Calculated properties

formula, method, energy change from the start [eV]
"Si: silicon with 1 B and 1 Sn added, and 3 Si removed, in charge state −1, structure ae9743", PBEsol, -0.74